Computed values

Crystal  Space group  System  Method  Remark  Result
InAs (F-43m) at a substitutional Se doping level of 2.8×10²⁰ cm⁻³ (As-site dopant fraction x = 1.56%)  -  periodic array of neutral dopants, at the undoped r2SCAN+rVV10 lattice, no spin-orbit coupling  r²SCAN  not checked against measurements  shift of the valence band edge on doping (aligned at the host's cores) -0.030 eV; spectral weight kept by the valence band edge 98 %; share of the valence band edge on Se 0.6 %; shift of the conduction band edge on doping (aligned at the host's cores) -0.040 eV; spectral weight kept by the conduction band edge 99 %; share of the conduction band edge on Se 0.6 %
surface decomposition of TaI₂* to TaI* + I* on the Al termination of Al₃Ta(110)  -  -  RPBE//rev-vdW-DF2  -  activation barrier from the adsorbed reactant 0.61 eV
polar o-phase (Pca21) HfO₂ (010) film with 6 layers of metal ions and vacuum on both sides  -  polar axis c, with 1 H2O taken up on each face per 26 Å² cell  r2SCAN on r2SCAN+rVV10 geometries  not checked against measurements  energy relative to the bulk monoclinic (P21/c) phase and free H2O at 0 K 298.9 meV per cation; energy of the crystal that it was cut from relative to the bulk monoclinic (P21/c) phase 61.7 meV per cation
rearranged, fluorinated (110) surface of rutile TiO₂ with terminal and bridging fluorine, after adsorbing 3.5 molecules of HF per square nanometer  -  1.15 nm² cell  r2SCAN+rVV10  a rebuilt layer, which a real surface needn't reach; sensitive to the slab's thickness  mean Bader charge before the modification (surface Ti bonded to 1 F of the added atoms) 2.36 e; mean Bader charge after the modification (surface Ti bonded to 1 F of the added atoms) 2.42 e; mean length of the intact back bonds to F, O before the modification (surface Ti bonded to 1 F of the added atoms) 1.949 Å; mean length of the intact back bonds to F, O after the modification (surface Ti bonded to 1 F of the added atoms) 1.956 Å
amorphous SrTiO3  -  reaction Ti-O + H2O → Ti-OH + H-O of one molecule with one Ti-O bond, at one 1.76 Å bond picked for a low transition state, with the attacked Ti bonded to 5 O, and the leaving O to 1 Ti and 2 Sr at angles of 96° and 141° to the bond  rev-vdW-DF2 on r2SCAN+rVV10 geometries  barely checked against measurements; a learned potential made the glass; other bonds change too; probably about 0.2 eV too low, to judge by coupled cluster on molecules; the search is unsure in glasses with a metal; includes the molecule's move from another atom, where it may react more easily; the attacked bond doesn't fully break  activation barrier (from the molecule's lowest state beside the bond) 0.14 eV
dissociative electron attachment to gas-phase PdOBr yielding PdO⁻ + Br  -  -  B2GP-PLYP-D3(BJ)//ωB97X-D3(BJ)  not checked against measurements; spin-contaminated  thermochemical threshold energy at 0 K 1.25 eV
nitrided SiO₂/4H-SiC (polar faces)  -  N atom (bonded to 3 Si at 1.72 to 1.73 Å; 1.0 Å into the amorphous SiO2 from the interface at the Si face (0001) of 4H-SiC) in a stack  HSE06  one small model of the interface  intrinsic-atomic-orbital (IAO) charge of N (ground state) -1.13 e
gas-phase dissociative electron attachment e⁻ + HfCpH2 → HfH2 + Cp⁻  -  -  ωB97M-V//ωB97X-D3(BJ)  not checked against measurements; spin-contaminated  thermochemical threshold energy at 0 K 2.97 eV
TaI₂(ads) → TaI(ads) + I(ads) on ε-TaN(101̄1) (N termination)  -  -  rev-vdW-DF2  this method puts whole depositions too far uphill  reaction energy (each species adsorbed separately) -0.14 eV
InGaZnO₄  P2/m  nearest-neighbor Li_Zn–N_O pair, Ga and Zn ordered in rows, charge +3, C1 symmetry, local vibrational mode: the highest of 3 found about its light atoms  HSE06 at r2SCAN's lattice  its lab check passed, but had no case like this; further local modes may be missing  harmonic wavenumber 1211 cm-1
a-InGaZnO (In:Ga:Zn = 3:1:2)  -  O atom (bonded to 2 In and 1 Ga at 1.85 to 2.14 Å), defect-free, quenched sample 1  r²SCAN  such values missed their lab check; a learned potential made the glass  quadrupole coupling C_Q of ¹⁷O 4.86 MHz; field-gradient asymmetry η 0.43
a-InGaZnO (In:Ga:Zn = 1:3:2)  -  In atom (bonded to 6 O; 2.42 Å from the defect) at interstitial H (charge +1; as a hydroxyl; nearest metals Zn at 2.4 Å, In at 2.4 Å, Zn at 2.5 Å, Zn at 2.7 Å and Zn at 2.7 Å)  r²SCAN  such values missed their lab check, which had only other elements; a learned potential made the glass  quadrupole coupling C_Q of ¹¹⁵In 267 MHz; field-gradient asymmetry η 0.84